Calculated properties

* bare Pt(111) slab, one impact of a neutral 6.8 eV Xe atom, incident axis tilted 45° from the surface normal, two top-layer Pt atoms 0.89 and 1.11 Å off axis, slab T = 0 K: r2SCAN molecular dynamics (remark: one trajectory, not a mean) maximum depth d_max of Xe below the topmost host atom (negative above it) -1.93 Å, projectile–Pt d_min over the whole run 2.12 Å, highest recoil energy among the slab's platinum atoms 2.22 eV